DFT results

* MnTe in I4/m, at the lattice parameters of NiTe: r2SCAN density of states within about 0.2 eV of the Fermi level 0.554 states/eV per atom, spin polarisation near the Fermi level -17.12 %, elastic constant C11 91.73 GPa, elastic constant C12 100.8 GPa, elastic constant C13 57.35 GPa, elastic constant C33 130.3 GPa
* C$_{2}$H$_{6}$Cl$_{5}$TaTe in Cmc2$_{1}$, at a pressure of 3 GPa: rVV10 (remark: without LO-TO splitting) top optical phonon 3121 cm⁻¹
* SrGeF$_{6}$ in Fm$\bar{3}$m: SevenNet-0 (machine-learned potential) (remark: without LO-TO splitting) top optical phonon 623 cm⁻¹
* UFeGa$_{5}$ in P4/mmm, ε = +3% along [110], all other strain components zero: r2SCAN (remark: doubtful) net moment 0.18 μB per atom
* HfNbAg in I4mm, on the lattice of HfZrAg: MS-PBEl density of states within about 0.2 eV of the Fermi level 1.463 states/eV per atom, mean Fermi velocity 2.384 10⁵ m/s
* V$_{4}$Pd in Fmmm, at a pressure of 12 GPa: r2SCAN elastic Debye temperature 388.3 K
* Nb$_{2}$MoIr$_{3}$Co$_{6}$ in Pmmm, -1.2% equibiaxial strain in (001): r2SCAN density of states within about 0.4 eV of the Fermi level 0.650 states/eV per atom, spin polarisation near the Fermi level -30.09 %, largest spin moment on one atom 1.046 μB
* MnPd$_{2}$Al$_{4}$ in R$\bar{3}$m, at the lattice parameters of MnNi$_{2}$Al$_{4}$: PBEsol net moment 0.20 μB per atom
* ScTaMn4 in P4/mmm: OFR2 (remark: doubtful) energy of formation 0.04 eV per atom
* TlCu$_{3}$Se$_{2}$ in C2/m: HISS calculated band gap 0.98 eV
* Ca$_{2}$BiI in R$\bar{3}$m: MACE-MPA-0 (machine-learned potential) volume 37.3 Å³ per atom
* CdMnS$_{2}$ in Cm, -0.5% equibiaxial strain in (100): PBEsol mean electron mass 0.26 electron masses